## gas-phase dissociation Rh(NMe2)⁻ → Rh + NMe2⁻
ωB97M-V//ωB97X-D3(BJ) results
remark: not checked against measurements; spin-contaminated; a ground state's spin is unsure; an atom's spin-orbit lowering may be too small
dissociation energy D_0: 2.45 eV

## gas-phase dissociation Rh(hfac)(CO)⁻ → Rh(CO)⁻ + hfac, hfac: hexafluoroacetylacetonato
ωB97M-V//ωB97X-D3(BJ) results
remark: not checked against measurements
dissociation energy D_0: 4.99 eV